reaction Ni(iPr-dad)2* → Ni(iPr-dad)* + iPr-dad* on Al-terminated Ni2Al3(10-11), iPr-dad: 1,4-diisopropyl-1,4-diazabutadiene by RPBE//rev-vdW-DF2 (remark: this method puts whole depositions too far uphill; the surface itself rearranges) -> reaction energy (each species adsorbed separately) -4.11 eV
the reaction N2O* → NO* + N* on Ir(111) precovered with 1.9 hfac per nm², 1.61 nm² cell, hfac: hexafluoroacetylacetonate by r²SCAN+rVV10//rev-vdW-DF2 (remark: not checked against measurements) -> reaction energy (each species adsorbed separately) -1.22 eV
reaction AlH(CH3)2* → AlH(CH3)* + CH3* on Al-terminated γ-TiAl(110) precovered with 3.7 CH3CH(CH3)O per nm², surface cell area 1.37 nm² by rev-vdW-DF2 (remark: this method puts whole depositions too far uphill; an adsorbed state may be short-lived; the layer rearranges into a higher form than its reference, and a lower one may exist; the search may have missed a lower arrangement of the layer) -> reaction energy (each species adsorbed separately) -0.64 eV
bare Pt(111), reaction C5H5* → C5H4* + H* (ligand's decomposition on a metal; following CpH → C5H5* + H), 1.07 nm² cell by r²SCAN+rVV10 (remark: not checked against measurements; its electronic state is in doubt) -> reaction energy 0.96 eV, reaction energy (to the product, at the best site found) 0.77 eV
silicon-rich hydrogenated amorphous silicon nitride (SiN:H) with 13% H (modelled as Si52N56H16), reaction Si-Si + H2 → Si-H + H-Si of one molecule with one Si-Si bond, at one 2.37 Å bond picked for a low product, with the attacked Si bonded to 3 N and 1 Si, and the leaving Si to 3 N and 1 Si at angles of 98°, 98° and 117° to the bond by r²SCAN on r²SCAN+rVV10 geometries (remark: the same calculation in r2SCAN+rVV10 missed its lab check on reaction energies; the glass is a bond-switching model) -> reaction energy (from the free gas and the empty glass, negative if favourable) -0.47 eV
splitting of adsorbed cyclo[CH(SiI)CHCHCHCH] into adsorbed Cp and adsorbed SiI on the Si-terminated (110) facet of Mo₅Si₃ by RPBE//rev-vdW-DF2 (remark: not checked against measurements; a bond is so stretched that an adsorbate may be little more than its pieces) -> reaction energy (each species adsorbed separately) -0.04 eV
reaction Hf(NH2)Cp2Cl* → HfCp2Cl* + NH2* on Hf/N-terminated HfN(100) by RPBE//rev-vdW-DF2 (remark: this method puts whole depositions too far uphill) -> reaction energy (each species adsorbed separately) 0.45 eV
the reaction Cu(iPr-amd)* → Cu* + iPr-amd* on Al/Cu-terminated θ-CuAl2(101), iPr-amd: N,N'-diisopropylacetamidinate by optB88-vdW//rev-vdW-DF2 (remark: this method puts whole depositions too far uphill) -> reaction energy (each species adsorbed separately) -0.03 eV
Cp(ads) → cyclo[CCHCHCHCH](ads) + H(ads) on the Al-terminated (100) surface of NiAl by r²SCAN+rVV10//rev-vdW-DF2 (remark: not checked against measurements) -> reaction energy (each species adsorbed separately) 0.15 eV
CH₃C(O)CC(CH₃)O(ads) → CH₃CCC(CH₃)O(ads) + O(ads) on CoSi₂(110) with mixed Co/Si termination by RPBE//rev-vdW-DF2 (remark: not checked against measurements; the surface itself rearranges) -> reaction energy (each species adsorbed separately) -1.11 eV
hydroxylated α-Al2O3(0001), with 15.3 bridging OH per nm², reaction O-H* + O-AlMe(OiPr)* → (O)2Al(OiPr)* + CH4 (later ligand exchange; following O-H* + AlMe2(OiPr) → O-AlMe(OiPr)* + CH4; the grafted Al is bonded to one O and one OH of the surface), 1.37 nm² cell by ωB97M-V//r²SCAN+rVV10 (remark: not checked against measurements) -> reaction energy (to the separated products, at the best site found) -1.32 eV
hexagonal La₂O₃, clean (0001) surface, etch step *La + *OH + HBr(g) → *La-Br + H2O(g) (HBr turning OH into H2O; once the site has reacted with 1 HBr), 1.20 nm² surface cell by RPBE//r²SCAN+rVV10 (remark: not checked against measurements; other bonds change too) -> reaction energy (from the separated reactants to the separated products, at the best site found) -0.43 eV
the reaction Ni(Me-amd)2* → Ni(CH3NC(CH3)NCH2)(Me-amd)* + H* on Ni/Si-terminated NiSi(010) (axes b < a < c), Me-amd: N,N'-dimethylacetamidinate by rev-vdW-DF2 (remark: this method puts whole depositions too far uphill; the surface itself rearranges) -> reaction energy (each species adsorbed separately) -0.35 eV
borophosphosilicate glass (Si₂₈B₆P₄O₇₅, B:P:Si = 3:2:14), reaction Si-O + HBr → Si-Br + H-O of one molecule with one Si-O bond, for cleavage of one 1.62 Å bond selected for a low transition-state energy, where the attacked Si has 4 O neighbors and the departing O has 2 Si neighbors, with an Si–O–Si angle of 137° by r²SCAN on r²SCAN+rVV10 geometries (remark: the same calculation in r2SCAN+rVV10 missed its lab check on reaction energies; the glass is a bond-switching model) -> reaction energy (from the free gas and the empty glass, negative if favourable) 1.01 eV
H/InN(0001), with the reaction site excluded from the H coverage, reaction AlCl3(g) + NH2* → NH(AlCl2)* + HCl(g) (exchange with a surface group; the two bonds swap partners) at a surface In atom, 0.75 ML H coverage, H on an adjacent In, 1.30 nm² surface cell by RPBE//r²SCAN+rVV10 (remark: not checked against measurements; other bonds change too; the surface rearranged as it relaxed) -> reaction energy (from the separated reactants to the separated products) 0.34 eV, reaction energy (from the separated reactants to the adsorbed products, before desorption) 0.38 eV, desorption energy of the gaseous product -0.03 eV
reaction TiCp2* → Ti(Cp)* + (Cp)* on Si/Ti-terminated Ti5Si3(0001) by r²SCAN+rVV10//rev-vdW-DF2 (remark: this method puts whole depositions too far uphill; run without spin, with rev-vdW-DF2's change with spin added; the program warned about an electronic state) -> reaction energy (each species adsorbed separately) -0.16 eV
elementary step RhCl₂* → RhCl* + Cl* on P-covered Rh(211) with 3.7 preadsorbed P atoms per nm², surface cell area 1.07 nm² by rev-vdW-DF2 (remark: this method puts whole depositions too far uphill) -> reaction energy (each species adsorbed separately) -0.43 eV
(101) surface of α-cristobalite SiO₂ with 4.9 Q³ silanols per nm², reaction O-W(NtBu)2(NMe2)* → O-WH(NtBu)2* + MeN=CH2 (β-hydride elimination; following O-H* + W(NtBu)2(NMe2)2 → O-W(NtBu)2(NMe2)* + HNMe2; the grafted W is bonded to one O of the surface), 1.63 nm² supercell by RPBE//r²SCAN+rVV10 (remark: not checked against measurements) -> reaction energy (to the separated products) 1.48 eV, reaction energy (to the adsorbed products, before desorption) 1.77 eV, desorption energy of the gaseous product -0.29 eV
LiF(100), ligand transfer F* + B(NMe2)3 → NMe2* + BF(NMe2)2, which hands NMe2 to a top Li atom (originally bonded to 5 F), 1.18 nm² cell by r²SCAN+rVV10 (remark: not checked against measurements; a surface atom is also pulled from its site) -> reaction energy (from the separated reactants to the adsorbed products, before desorption) 2.30 eV
the reaction Mo(CH2CHCHCH2)2(CH2CHCHCH)* → Mo(CH2CHCHCH2)2* + CH2CHCHCH* on Mo(110) by RPBE//rev-vdW-DF2 (remark: this method puts whole depositions too far uphill) -> reaction energy (each species adsorbed separately) -0.04 eV
otherwise H-covered Si(110), reaction Ge2H5* + H* → GeH2* + GeH4(g) (elimination from an adsorbed fragment; the group's GeH3 leaves with the other site's H, and its Ge atom bonds to that site) at two bonded surface atoms (Ge-Ge2H5 and Ge-H), 1.25 nm² cell by HSE06-D3(BJ)//r²SCAN+rVV10 with a CCSD(T) cluster correction (remark: not checked against measurements) -> reaction energy (to the separated products) 1.84 eV, reaction energy (to the adsorbed products, before desorption) 1.63 eV, desorption energy of the gaseous product 0.21 eV
the reaction SiH2I2* → SiH2I* + I* on Si-terminated NiSi2(111) precovered with 6.1 I per nm², 1.15 nm² cell by r²SCAN+rVV10//rev-vdW-DF2 (remark: not checked against measurements) -> reaction energy (each species adsorbed separately) -0.11 eV
surface reaction CH₃CH(CH₂)OH_ads → CH₃C(CH₂)OH_ads + H_ads on single-crystal W(110) by r²SCAN+rVV10//rev-vdW-DF2 (remark: not checked against measurements) -> reaction energy (each species adsorbed separately) -0.84 eV
elementary step Ta(CH₃O)₅(NH₂)* → Ta(CH₃O)₅(NH)* + H* on the N-terminated (101̄1) surface of ε-phase TaN by optB88-vdW//rev-vdW-DF2 (remark: this method puts whole depositions too far uphill) -> reaction energy (each species adsorbed separately) -1.76 eV
unpassivated Nb(110) surface, reaction SiH2Cl2 → SiH2Cl* + Cl* (dissociative adsorption), 1.23 nm² surface cell by rev-vdW-DF2//r²SCAN+rVV10 (remark: not checked against measurements) -> reaction energy (from the separated reactants to the product, at the best site found) -3.51 eV
hydroxylated rutile SnO₂(110) with 4.7 terminal and 4.7 bridging OH groups per nm², reaction OH* + NH3 → NH2* + H2O (surface group's replacement), 1.29 nm² surface cell by r²SCAN+rVV10 (remark: not checked against measurements; other bonds change too; sensitive to the slab's thickness) -> reaction energy (from the separated reactants to the separated products) -0.01 eV, desorption energy of the gaseous product 0.20 eV
the reaction EtCpH* → (EtCp)* + H* on Al/Ru-terminated RuAl(110), EtCpH: 1-ethylcyclopentadiene by optB88-vdW//rev-vdW-DF2 (remark: not checked against measurements) -> reaction energy (each species adsorbed separately) -0.29 eV
reaction Si₃H₈* → SiH₃SiH₂* + SiH₃* on Si-terminated tetragonal MoSi₂(112) precovered with 8.1 Cl per nm², surface cell area 1.24 nm² by RPBE//rev-vdW-DF2 (remark: not checked against measurements; the surface itself rearranges; the layer rearranges into a higher form than its reference, and a lower one may exist; the layer has a lower arrangement that the search missed; may include a further rebuilding of the surface) -> reaction energy (each species adsorbed separately) 1.59 eV
reaction SiBrCH₃* → CH₃* + SiBr* on Si/Ti-terminated C54-TiSi₂(131) (axes a < b < c) by rev-vdW-DF2 (remark: not checked against measurements) -> reaction energy (each species adsorbed separately) 0.50 eV
the reaction CH3CHOH* → CH3CHO* + H* on Ni(111) by RPBE//rev-vdW-DF2 (remark: not checked against measurements) -> reaction energy (each species adsorbed separately) -0.32 eV
otherwise clean Si(001)-2×1 under +3.0% in-plane strain, reaction SiH3* → SiH2* + H* (decomposition of an adsorbed fragment; the group's H moves to a surface Si atom that is two bonds from its site) at the two atoms of one dimer (Si-SiH3 and Si-H), 2.51 nm² surface cell by RPBE//r²SCAN+rVV10 (remark: not checked against measurements; a bare dimer is flat rather than buckled in some state; on this stretched face a flat dimer may be lower) -> reaction energy (to the product, at the best site found) -0.54 eV
reaction SiH3CH3* → CH3* + SiH3* on Si-terminated PtSi(011) (axes b < a < c) precovered with 17.7 Pt per nm², surface cell area 1.58 nm² by r²SCAN+rVV10//rev-vdW-DF2 (remark: not checked against measurements; an adsorbed state may be short-lived; it may split as it lands; a bond is so stretched that an adsorbate may be little more than its pieces) -> reaction energy (each species adsorbed separately) -1.42 eV